formula & symmetry & system & theory & remark & result \\
\hline
ScAl & Pm-3m & vacancy-assisted sodium migration, occupying the Sc lattice site, associated with a missing Sc atom & PBEsol on r2SCAN geometries & not checked against measurements; the whole cell distorts, so it may depend on the cell's size; an upper bound; activation energies built on it missed their lab check & barrier to long-range 3D migration 1.75 eV; highest transition-state energy among the impurity hops, referenced to the ground-state impurity–vacancy complex 1.15 eV \\
polar orthorhombic (Pca21) HfO2 with N on 3.12% of the anion sites and compensating vacancies on 1.56% of the O sites & - & (001) film at -2% biaxial strain, Hf32O61N2 cell, single domain, axis 1 the long one and 3 along the polarization as counted from fluorite & DFT (r2SCAN) & not checked against measurements & elastic modulus C11 466 GPa; elastic modulus C22 425 GPa; elastic modulus C33 450 GPa; elastic modulus C23 158 GPa; elastic modulus C13 142 GPa; elastic modulus C12 201 GPa \\